F-terminated Si(100)-(2×1), one F per dimer atom, etch step (*Si)SiF3 + Br(g) → *Si• + SiBrF3(g) (Br• breaking the last Si-Si back bond; once the site has reacted with 2 F2), 1.18 nm² cell | rev-vdW-DF2//r2SCAN+rVV10 (remark: not checked against measurements; its electronic state is in doubt; without the halogen atom's spin-orbit coupling) | reaction energy (from the separated reactants to the adsorbed products, before desorption): -2.14 eV
a-Ga-Zn-O (cation ratio Ga:Zn = 5:1), H atom (of a hydroxyl; nearest O at 1.032 and 1.47 Å; its O has Ga at 1.90 Å (which has 4 O), Zn at 1.97 Å (4 O)) at interstitial H (charge +1; as a hydroxyl; nearest metals Ga at 2.3 Å, Zn at 2.3 Å, Ga at 2.7 Å, Ga at 3.0 Å and Ga at 3.6 Å) | r²SCAN (remark: such values missed their lab check, which had only other elements; a learned potential made the glass) | quadrupole coupling C_Q of ²H: 0.131 MHz | field-gradient asymmetry η: 0.18
the gas-phase dissociative ionization e⁻ + SbCl2(OtBu) → SbCl2 + OtBu⁺ (rearranged) + 2 e⁻ | B2GP-PLYP-D3(BJ)//ωB97X-D3(BJ) (remark: not checked against measurements) | thermochemical threshold energy at 0 K: 9.03 eV
β-Si3N4 (P63/m), Re on Si's site, charge +1, spin 1, about Cs symmetry, nucleus: Si with 4 N at 1.73 to 1.76 Å, 3.25 Å from the atom with the most spin, mean of 2 alike | HSE06 (remark: the isotropic part lacks core polarization) | isotropic ²⁹Si hyperfine coupling a: -14.8 MHz | axial ²⁹Si hyperfine coupling b (A∥ = a + 2b): -1.36 MHz
slab of Al₀.₂₅Ga₀.₇₅N with SiO₂-covered polar faces, interstitial H (charge +1; 5.1 Å into the Al0.25Ga0.75N from the interface at the N face (000-1) of Al0.25Ga0.75N; nearest its centre are H at 0.0 Å, N at 1.0 Å and Ga at 2.0 Å) in a stack | PBEsol on HSE06 geometries (remark: atoms' shifts narrowly missed their lab check; one small model of the interface) | initial-state Ga 2p binding-energy shift caused by the defect (one atom 3.3 Å from the defect's centre): 0.30 eV | initial-state Al 2p binding-energy shift caused by the defect (one atom 3.3 Å from the defect's centre): 0.33 eV | initial-state N 1s binding-energy shift caused by the defect (one atom 3.3 Å from the defect's centre): 0.28 eV | initial-state N 1s binding-energy shift caused by the defect (one atom 3.4 Å from the defect's centre): 0.29 eV
Si₃H₈* → SiH₃SiHSiH₃* + H* on the Si-terminated NbSi₂(10-12) surface with 7.8 CH₃/nm² preadsorbed, 1.53 nm² cell | harmonic transition-state theory on rev-vdW-DF2 (remark: this method missed its lab check on clean surfaces' barriers; the surface itself rearranges; the layer rearranges into a higher form than its reference, and a lower one may exist; an adsorbed state may be short-lived; the barrier may be too high, as the path starts above the reactants' lowest state; may include a further rebuilding of the surface) | log10 of the backward rate constant in s⁻¹ (300 °C, per site at unit coverages): 5.0
bare, unpassivated (10-10) AlN, Si atom (in C5H16NSi2; bonded to N and 2 C, and to N of the surface) of reacted SiMe3(NHSiMe3) (split into C5H16NSi2 (on Al and N) and CH3 (on Al)), coverage 0.59 per nm² | r2SCAN+rVV10 (remark: other products may be lower) | bond length Si-N: 1.85 Å | shortest bond length Si-C: 1.86 Å | longest bond length Si-C: 1.87 Å | bond length Si-N (to the surface): 1.75 Å | height above the adsorbate-free surface's top heavy atom: 1.8 Å
In-Ga-Zn oxide (amorphous, 1:2:1 metal atomic ratio), Zn atom (bonded to 4 O at 1.91 to 2.03 Å), defect-free, quenched sample 8 | HSE06 on r2SCAN geometries (remark: such values missed their lab check; a learned potential made the glass) | quadrupole coupling C_Q of ⁶⁷Zn: 31.2 MHz
adsorbate-free Cu(100), surface Cu atom (bonded to 8 Cu, and to N of the adsorbate; 0.1 Å above the adsorbate-free surface's top heavy atom; one of 4 alike) beside adsorbed atomic N, coverage 0.99 per nm² | r2SCAN on r2SCAN+rVV10 geometries | Bader charge of Cu (ground state): 0.23 e | Bader charge of Cu (with the core hole, counting its charge): 0.67 e
adsorbed RuOF₄ on Ru(0001) with preadsorbed C₂H₅ at 4.9 per nm², 1.02 nm² cell | optB88-vdW//rev-vdW-DF2 (remark: the same calculation in rev-vdW-DF2 missed its lab check on clean surfaces; the layer has a lower arrangement that the search missed; the search may have missed a lower arrangement of the layer) | adsorption energy (negative if bound): -4.94 eV | change in adsorption energy from the clean surface (positive if weaker): -0.25 eV
adsorbed Mn monomer on Al(111) stretched biaxially by 1.5% | r2SCAN+rVV10 | distance to the nearest Al atom (at the easiest hop's saddle): 2.59 Å | height above the clean surface's outermost atom (at the easiest hop's saddle): 2.01 Å | Bader charge (at the easiest hop's saddle): -0.13 e | magnitude of its Hirshfeld spin moment (at the easiest hop's saddle): 4.73 μB
gaseous HfH4, name: hafnium tetrahydride | binary-encounter-Bethe (BEB) theory on G0W0 levels//ωB97X-D3(BJ) (remark: not checked against measurements) | peak total electron-impact ionization cross section: 6.92 Å² | electron energy at the peak of the ionization cross section: 60 eV